Computed values

Calculations on a C atom (bonded to O and S, and to 2 Ru of the surface) of intact adsorbed COS on clean RuAl(110) surface (θ = 1.00 nm⁻²) with r2SCAN+rVV10 (remark: at best metastable, as a reacted form is lower) yield a C–O bond length of 1.31 Å, a C–S bond length of 1.81 Å, a minimum adsorbate–substrate bond length d(C–Ru) of 1.98 Å, a C-Ru bond length to surface (max) of 2.09 Å and a height relative to the topmost heavy atom of the surface before adsorption of 1.4 Å.
With RPBE at r2SCAN's lattice, we obtain for Ca substituting for Al paired with C substituting for Al in sapphire (aluminium oxide) (q = -2, point group C1) a shortest C–O bond length at the defect of 1.317 Å.